{"compound": "W7Mo", "space_group": "P-4m2", "system": "Zr_W (site 2 of 3), x_Zr = 3.57%", "method": "LAK", "density of states within about 0.4 eV of the Fermi level [states/eV per atom]": 0.386}
{"compound": "HfZr4TiN6", "space_group": "Cm", "system": "Se_N (site 4 of 6), x_Se = 16.7%", "method": "AM05", "density of states within about 0.4 eV of the Fermi level [states/eV per atom]": 0.387}
{"compound": "SrCa3Pb12", "space_group": "Im-3m", "method": "r2SCAN meta-GGA", "remark": "doubtful", "density of states within about 0.4 eV of the Fermi level [states/eV per atom]": 0.428}
{"compound": "A15 niobium-three-tin", "space_group": "Pm-3n", "system": "neutral Nb_Sn, 32-atom supercell", "method": "DFT (PBE)", "remark": "doubtful: the average over energy may be far from the value at the Fermi level itself, and can even change the other way", "density of states within about 0.4 eV of the Fermi level [states/eV per atom]": 0.979}
{"compound": "HfWC", "space_group": "P3m1", "system": "neutral Vac_C, 27-atom supercell", "method": "r2SCAN meta-GGA", "density of states within about 0.4 eV of the Fermi level [states/eV per atom]": 0.415}
{"compound": "HfTiN2", "space_group": "C2", "method": "DFT (PBE)", "density of states within about 0.4 eV of the Fermi level [states/eV per atom]": 0.384}
{"compound": "GeSi3C3Sn", "space_group": "P3m1", "system": "neutral Sn_Ge, 32-atom supercell", "method": "LAK", "density of states within about 0.4 eV of the Fermi level [states/eV per atom]": 0.126}
{"compound": "LaRu2Si2", "space_group": "I4/mmm", "system": "Sb_Si, x_Sb = 25%", "method": "LAK", "density of states within about 0.4 eV of the Fermi level [states/eV per atom]": 0.445}
{"compound": "Ta2AsP", "space_group": "P-6m2", "system": "neutral Vac_Ta, 36-atom supercell", "method": "PW91", "density of states within about 0.4 eV of the Fermi level [states/eV per atom]": 0.372}
{"compound": "PbGe", "space_group": "P3m1", "method": "optB88-vdW", "density of states within about 0.4 eV of the Fermi level [states/eV per atom]": 0.410}
{"compound": "NbC", "space_group": "I4/mmm", "system": "Mo substituting for Nb, under -0.8% of biaxial strain in the (001) plane, 1 in 16", "method": "DFT (PBEsol)", "density of states within about 0.4 eV of the Fermi level [states/eV per atom]": 0.363}
{"compound": "TiAlSi", "space_group": "Fdd2", "method": "DFT (PBE)", "density of states within about 0.4 eV of the Fermi level [states/eV per atom]": 0.774}
{"compound": "CaF2-type nickel disilicide", "system": "In_Si, 1/16 substitution", "method": "DFT (PBE)", "density of states within about 0.4 eV of the Fermi level [states/eV per atom]": 0.286}
{"compound": "Ir2Co3", "space_group": "C2/m", "method": "RPBE", "density of states within about 0.4 eV of the Fermi level [states/eV per atom]": 1.290, "spin polarisation near the Fermi level [%]": -22.60, "largest spin moment on one atom [μB]": 1.700}
{"compound": "Ga2NP", "space_group": "P3m1", "system": "Mg substituting for Ga (next to 1 N), 1 in 18", "method": "DFT (PBEsol)", "density of states within about 0.4 eV of the Fermi level [states/eV per atom]": 0.114}
{"compound": "Ti2HfCN2", "space_group": "P-3m1", "system": "neutral Vac_C, 24-atom supercell", "method": "DFT (PBEsol)", "density of states within about 0.4 eV of the Fermi level [states/eV per atom]": 0.339}
{"compound": "NbW3Se8", "space_group": "Pmm2", "method": "rev-vdW-DF2", "density of states within about 0.4 eV of the Fermi level [states/eV per atom]": 0.315}
{"compound": "La2GaAl2As", "space_group": "Imm2", "system": "neutral La-on-Ga antisite, 30-atom cell", "method": "r2SCAN meta-GGA", "density of states within about 0.4 eV of the Fermi level [states/eV per atom]": 0.404}
{"compound": "KNi2Se2", "space_group": "I4/mmm", "system": "neutral Ni vacancy, 25-atom cell", "method": "DFT-LDA", "remark": "doubtful: the average over energy may be far from the value at the Fermi level itself, and can even change the other way", "density of states within about 0.4 eV of the Fermi level [states/eV per atom]": 1.062}
{"compound": "In7Mo", "space_group": "Im-3m", "method": "DFT (PBE)", "remark": "not the ground state", "density of states within about 0.4 eV of the Fermi level [states/eV per atom]": 0.586, "spin polarisation near the Fermi level [%]": -9.92, "shear modulus (Hill average) [GPa]": 9.49, "Young's modulus (Hill average) [GPa]": 26.69, "elastic constant C11 [GPa]": 51.30, "elastic constant C12 [GPa]": 45.89}
{"compound": "Fe2CoNi3B6", "space_group": "Amm2", "system": "Pd_Ni (site 2 of 2), 1/6 substitution", "method": "r2SCAN meta-GGA", "density of states within about 0.4 eV of the Fermi level [states/eV per atom]": 0.307, "spin polarisation near the Fermi level [%]": -4.18, "net spin moment of the cell [μB]": 7.593, "largest spin moment on one atom [μB]": 1.667}
{"compound": "Sc6CdIn", "space_group": "P-6m2", "system": "W_Sc (site 2 of 2), 1/18 substitution", "method": "r2SCAN meta-GGA", "remark": "doubtful: the average over energy may be far from the value at the Fermi level itself, and can even change the other way", "density of states within about 0.4 eV of the Fermi level [states/eV per atom]": 1.071}
{"compound": "InGaAsSb", "space_group": "R3m", "method": "DFT (PBE)", "density of states within about 0.4 eV of the Fermi level [states/eV per atom]": 0.113}
{"compound": "Sn3Ge7", "space_group": "Cm", "method": "DFT (PBE)", "density of states within about 0.4 eV of the Fermi level [states/eV per atom]": 0.106}
{"compound": "Si5C3Ge2", "space_group": "P3m1", "system": "neutral C vacancy (site 2 of 3), 30-atom cell", "method": "AM05", "density of states within about 0.4 eV of the Fermi level [states/eV per atom]": 0.212}
{"compound": "MgYAg", "space_group": "P31m", "system": "Sr_Y, 1/9 substitution", "method": "r2SCAN+D3(BJ)-ATM", "density of states within about 0.4 eV of the Fermi level [states/eV per atom]": 0.782}
{"compound": "hcp Cd", "space_group": "P63/mmc", "method": "r2SCAN meta-GGA", "density of states within about 0.4 eV of the Fermi level [states/eV per atom]": 0.224}
{"compound": "Ta3NbC3", "space_group": "R3m", "system": "N_C (site 2 of 3), 1/12 substitution", "method": "vdW-DF-C09", "density of states within about 0.4 eV of the Fermi level [states/eV per atom]": 0.315}
{"compound": "NaLiSn4As4", "space_group": "P-1", "system": "In_Sn (site 1 of 2), 1/12 substitution", "method": "r2SCAN meta-GGA", "density of states within about 0.4 eV of the Fermi level [states/eV per atom]": 0.206}
{"compound": "Nb2WMo3S6Se6", "space_group": "P-62m", "method": "rev-vdW-DF2", "remark": "doubtful", "density of states within about 0.4 eV of the Fermi level [states/eV per atom]": 0.336}
{"compound": "CuPt-ordered Ga2AsSb", "space_group": "R3m", "system": "Si substituting for As, 1 in 7", "method": "DFT (PBE)", "density of states within about 0.4 eV of the Fermi level [states/eV per atom]": 0.134}
{"compound": "delta-Al3Ni2", "system": "neutral Vac_Al (6-fold site), 30-atom supercell", "method": "RPBE", "density of states within about 0.4 eV of the Fermi level [states/eV per atom]": 0.353}